Simulation summary

| crystal | symmetry | theory | mean Cl–neighbor distance (2 nearest neighbors) [Å] |
|---|---|---|---|
| KCdFCl2 | P21/m | HSE06 hybrid DFT | 2.671 |
| Cs₂Ca₂H₂ClF₃ | Fmmm, no. 69 | HSE06 hybrid DFT | 2.721 |